{"compound": "ordered Rb1.5Na0.5Pb2O3", "space_group": "R3", "system": "compare: mixture", "method": "LDA against the same mixture", "energy above the competing phase assemblage in the local-density approximation [meV atom⁻¹]": 25}
{"compound": "Li2PtBi", "space_group": "F-43m", "system": "compare: mixture", "method": "LDA against the same mixture", "energy above the competing phase assemblage in the local-density approximation [meV atom⁻¹]": -10}
{"compound": "half-Heusler FeTiTe", "system": "compare: mixture", "method": "LDA against the same mixture", "energy above the competing phase assemblage in the local-density approximation [meV atom⁻¹]": -87}
{"compound": "NbPdZn2", "space_group": "Fm-3m", "system": "compare: mixture", "method": "LDA against the same mixture", "energy above the competing phase assemblage in the local-density approximation [meV atom⁻¹]": 226}
{"compound": "MgGa3Ge", "space_group": "P4/nmm", "system": "compare: mixture", "method": "LDA against the same mixture", "energy above the competing phase assemblage in the local-density approximation [meV atom⁻¹]": 79}
{"compound": "Sr(N3)2", "space_group": "Fddd", "system": "compare: mixture", "method": "LDA against the same mixture", "energy above the competing phase assemblage in the local-density approximation [meV atom⁻¹]": -76}
{"compound": "LiPtAl2", "space_group": "Fm-3m", "system": "compare: mixture", "method": "LDA against the same mixture", "energy above the competing phase assemblage in the local-density approximation [meV atom⁻¹]": -28}
{"compound": "HfGeSi", "space_group": "Cmcm", "system": "compare: mixture", "method": "LDA against the same mixture", "energy above the competing phase assemblage in the local-density approximation [meV atom⁻¹]": -15}